Computed values

compound & symmetry & theory & result \\
\hline
Y3Pd5 & Cmcm & r2SCAN meta-GGA & bare Drude plasma energy 3.43 eV; lowest principal unscreened plasma frequency 3.03 eV; energy of the lowest-lying plasmon 10.79 eV; quasi-static Q_LSPR (−ε_1/ε_2) at 633 nm 0.03; solar absorptance at zero transmittance 44 %; visible light transmittance of a 10 nm film 30 % \\
KAc2UO6 & Pnnm & r2SCAN+U & number of electrons in occupied 3p states per K atom 5.9; band center ε_3p − E_VBM of occupied K states -13.78 eV; number of electrons in occupied 6d states per Ac atom 1.1; band center ε_6d − E_VBM of occupied Ac states -3.21 eV; number of electrons in occupied 5f states per Ac atom 0.4; band center ε_5f − E_VBM of occupied Ac states -2.62 eV \\